Simulation summary

crystal, case, functional, remark, result
unterminated amorphous InGaZnO4, "one impact of a neutral 25 eV Cl atom, perpendicular impact on a slab at 0 K, lateral offsets of 0.86 Å from O lying 2.0 Å below the uppermost host atom and 1.02 Å from Zn lying 2.0 Å below it, depth negative above that atom", r²SCAN molecular dynamics, "one trajectory, not a mean; a learned potential made the glass", distance from the projectile to the nearest atom at 32.7 fs 1.46 Å; distance from the projectile to the nearest atom at 49.4 fs 1.85 Å; distance from the projectile to the nearest atom at 101.9 fs 1.80 Å; distance from the projectile to the nearest atom at 143.1 fs 1.89 Å; distance from the projectile to the nearest atom at 185.1 fs 1.67 Å; distance from the projectile to the nearest atom at 269.7 fs 1.75 Å
"F-bearing amorphous Al2O3, rearranged", "one impact of a neutral 15 eV Ar atom, normal impact, in-plane distance from the aim point 1.32 Å for F (height 0.7 Å) and 1.45 Å for Al (depth 0.5 Å), sample at 0 K, depths referenced to the topmost host atom, negative outward", r²SCAN molecular dynamics, "one trajectory, not a mean; a learned potential made the glass", distance from the projectile to the nearest atom at 1.3 fs 3.24 Å; distance from the projectile to the nearest atom at 8.9 fs 2.66 Å; distance from the projectile to the nearest atom at 16.7 fs 2.15 Å; distance from the projectile to the nearest atom at 24.9 fs 1.90 Å; distance from the projectile to the nearest atom at 34.3 fs 2.25 Å; distance from the projectile to the nearest atom at 44.7 fs 2.01 Å
clean (100) surface of Si0.5Ge0.5 with a p(2×2) arrangement of buckled dimers, "one impact of a neutral 5 eV H atom, incident at 90° to the surface plane, undeflected path 0.80 and 1.81 Å from Ge atoms at the top and 1.5 Å below it, respectively, target temperature 0 K, depth increasing inward from the highest host atom", r²SCAN molecular dynamics, "one trajectory, not a mean", distance from the projectile to the nearest atom at 10.4 fs 1.70 Å; distance from the projectile to the nearest atom at 12.3 fs 2.31 Å; distance from the projectile to the nearest atom at 18.4 fs 2.09 Å; distance from the projectile to the nearest atom at 23.8 fs 1.41 Å; distance from the projectile to the nearest atom at 31.4 fs 1.84 Å; distance from the projectile to the nearest atom at 37.5 fs 3.36 Å
WSe2 (monolayer), "one impact of a neutral 35 eV Ar atom, 0° (normal) incidence, 0.51 Å from Se at the surface top and 1.48 Å from W 1.7 Å below the top, 0 K, depth below the topmost host atom, negative for positions above it", r²SCAN molecular dynamics, "one trajectory, not a mean", distance from the projectile to the nearest atom at 45.1 fs 2.16 Å; distance from the projectile to the nearest atom at 55.9 fs 2.39 Å; distance from the projectile to the nearest atom at 66.1 fs 2.89 Å; distance from the projectile to the nearest atom at 75.8 fs 3.42 Å; distance from the projectile to the nearest atom at 85.5 fs 3.94 Å
"monoclinic HfO2(-111) after chlorination, with terminal and bridging Cl densities of 2.3 and 6.9 per nm²", "one impact of a neutral 25 eV Ar atom, normally incident, offset 0.1 Å from the centre of the widest interatomic gap at the top, straight-line path 0.14 Å from the O 0.6 Å below the top and 1.89 Å from the Hf 0.1 Å below the top, T_s = 0 K, depth positive into the host from its highest atom, negative above", r²SCAN molecular dynamics, "one trajectory, not a mean", distance from the projectile to the nearest atom at 1.2 fs 3.69 Å; distance from the projectile to the nearest atom at 7.1 fs 3.25 Å; distance from the projectile to the nearest atom at 13 fs 2.90 Å; distance from the projectile to the nearest atom at 19.1 fs 2.60 Å; distance from the projectile to the nearest atom at 25.4 fs 2.36 Å; distance from the projectile to the nearest atom at 32.1 fs 2.23 Å
bromine-terminated silicon (100) in the 2×1 reconstruction (one Br at each end of every dimer), "one impact of a neutral 50 eV Ar atom, straight down the normal, aimed 0.93 Å off the Br atom sitting 2.1 Å above the top and 0.70 Å off the Si atom at the top, slab at 0 K, depth measured downward from the host's highest atom, negative above", r²SCAN molecular dynamics, "one trajectory, not a mean", distance from the projectile to the nearest atom at 24.2 fs 1.69 Å; distance from the projectile to the nearest atom at 30.1 fs 2.42 Å; distance from the projectile to the nearest atom at 47.4 fs 2.05 Å; distance from the projectile to the nearest atom at 105.5 fs 2.44 Å; distance from the projectile to the nearest atom at 183.4 fs 2.89 Å; distance from the projectile to the nearest atom at 255.1 fs 4.04 Å